First-principles data

wurtzite GaN in P63mc, interstitial P, neutral, 1 unpaired electron by r²SCAN + T-matrix (remark: not checked against measurements; leaves out scattering by the defect's spin or reorientation) => ν_res, lowest resonant scattering frequency of phonons, sharp or broad, from phase shifts 3.6 THz
C (carbon) in No. 227, Ni_C, charge state -1, 3 unpaired electrons by r²SCAN + T-matrix (remark: not checked against measurements; leaves out scattering by the defect's spin or reorientation) => ν_res, lowest resonant scattering frequency of phonons, sharp or broad, from phase shifts 8.1 THz
monoclinic gallium(III) oxide, P_O, P relaxed away from the threefold O site next to two tetrahedrally coordinated Ga atoms, charge state +1 by PBEsol (partly with r²SCAN force constants) + T-matrix (remark: not checked against measurements; the defect's scattering is probably a little low; a charged defect's resonance can depend on the cell's size) => ν_res, lowest resonant scattering frequency of phonons, sharp or broad, from phase shifts 2.5 THz
ZnInGaO4 (indium gallium zinc oxide) in No. 160, substitutional vanadium on the zinc site, ordered host, defect in charge state +3 by HSE06 (partly with r²SCAN force constants) + T-matrix (remark: not checked against measurements; the defect's scattering is probably a little low; a charged defect's resonance can depend on the cell's size; the real, disordered material conducts heat much less well) => ν_res, lowest resonant scattering frequency of phonons, sharp or broad, from phase shifts 2.1 THz
wurtzite AlN in P63mc, In on Al's site, neutral by r²SCAN + T-matrix (remark: not checked against measurements) => ν_res, lowest resonant scattering frequency of phonons, sharp or broad, from phase shifts 4.0 THz
B1 magnesium oxide, F_i, defect charge of -1 by PBEsol (partly with r²SCAN force constants) + T-matrix (remark: not checked against measurements; the defect's scattering is probably a little low; a charged defect's resonance can depend on the cell's size) => ν_res, lowest resonant scattering frequency of phonons, sharp or broad, from phase shifts 2.5 THz
3C-SiC in F-43m, interstitial F, charge +1 by r²SCAN + T-matrix (remark: not checked against measurements; the defect's scattering is probably a little low; a charged defect's resonance can depend on the cell's size; rough, as an atom is too loosely held to be harmonic) => ν_res, lowest resonant scattering frequency of phonons, sharp or broad, from phase shifts 2.5 THz
rutile tin dioxide in No. 136, Mg_Sn, defect charge of -2 by HSE06 (partly with r²SCAN force constants) + T-matrix (remark: not checked against measurements; the defect's scattering is probably a little low; a charged defect's resonance can depend on the cell's size) => ν_res, lowest resonant scattering frequency of phonons, sharp or broad, from phase shifts 4.7 THz
zinc blende indium arsenide in No. 216, Zn_i, defect charge of +2 by HSE06 (partly with r²SCAN force constants) + T-matrix (remark: not checked against measurements; the defect's scattering is probably a little low; a charged defect's resonance can depend on the cell's size) => ν_res, lowest resonant scattering frequency of phonons, sharp or broad, from phase shifts 2.4 THz